- one H2S molecule on free-standing monolayer h-BN with a 13-atom hole (the three rings about one B) whose 9 rim atoms each carry one H: rev-vdW-DF2 on r²SCAN+rVV10 geometries (remark: r2SCAN+rVV10 missed its lab check on the few such cases measured) physisorption energy (negative if bound) -0.300 eV
- B_ad on ZrSi$_2$(021) (Si termination), axes c < a < b, 1.6 B atoms/nm², most stable site: rev-vdW-DF2 (remark: this method missed its lab check on pure metals) B chemisorption energy (gas ref. BH$_3$ − 3/2 H$_2$, exothermic negative) -0.77 eV
- one He atom on free-standing graphene with a 16-atom hole (four rings, fused as in pyrene) whose 10 rim atoms each carry one F: RPBE-D3(0) on r²SCAN+rVV10 geometries (remark: r2SCAN+rVV10 missed its lab check on the few such cases measured) physisorption energy (negative if bound) -0.042 eV
- H adsorbed on Mo(100), 1.3 H atoms/nm², most stable site: r²SCAN+rVV10 on rescaled rev-vdW-DF2 geometries (remark: the same calculation in rev-vdW-DF2 missed its lab check on pure metals) H binding energy on the surface relative to half a gas-phase H$_2$ molecule (negative if exothermic) -0.84 eV
- one H$_2$ molecule on free-standing single-layer 1H-MoSe$_2$ with one Se atom removed from the top face: rev-vdW-DF2 on r²SCAN+rVV10 geometries (remark: r2SCAN+rVV10 missed its lab check on the few such cases measured; the molecule can also react with the sheet) energy of the upper-side physisorbed state relative to the separated gas and sheet, negative if bound -0.076 eV
- one Xe atom on free-standing graphene with a 16-atom hole (four rings, fused as in pyrene) whose 10 rim atoms are replaced by O: HSE06-D3(BJ) on r²SCAN+rVV10 geometries (remark: r2SCAN+rVV10 missed its lab check on the few such cases measured) physisorption energy (negative if bound) -0.181 eV
- one N2 molecule on free-standing monolayer 1H-MoS2 with two S vacancies, one in each face and as close as they can be: RPBE-D3(0) on r²SCAN+rVV10 geometries (remark: r2SCAN+rVV10 missed its lab check on the few such cases measured; the molecule can also react with the sheet) physisorption energy (negative if bound) -0.154 eV